Calculated properties

r2SCAN+rVV10 predicts that C14H28Cu2O20 in P-1 has a bulk-to-shear modulus ratio of 2.28, a vl of 5.13 km/s, a transverse sound velocity of 2.70 km/s, an average acoustic velocity of 3.02 km/s, a T_Debye of 446 K and an amorphous limit of the lattice thermal conductivity of 1.4 W/mK.